Simulation summary

an isolated pair of neutral Cd and Tl atoms, lowest electronic state found, relative to the separate atoms by scalar-relativistic ωB97M-V (remark: not checked against measurements) -> E_int at R = 0.9 Å 518.6 eV, E_int at R = 1 Å 332.1 eV, E_int at R = 1.1 Å 216.9 eV